Simulation summary

Na4PbF6 (space group Cmcm) by DFT-r2SCAN => hole mass (along a) 7.9 m_e